Computed values

r2SCAN with a full core hole run on a-InGaZnO₄ at a low density of 4.75 g/cm³, O atom (neighbours Ga at 1.94 Å (which has 4 O), Zn at 2.07 Å (4 O), In at 2.08 Å (4 O), Zn at 2.18 Å (4 O)), defect-free, quenched sample 8, 1 eV broadening, energy scale calibrated to ZnO's measured peak (remark: not checked against measurements; a learned potential made the glass) finished: absolute height of the 1st of 3 peaks in the oxygen K-edge absorption spectrum = 1.07 Mb, maximum cross-section σ_max of O K-edge absorption peak 2 of 3 = 0.51 Mb, oxygen K-edge X-ray absorption cross section at peak 3 of 3 = 0.56 Mb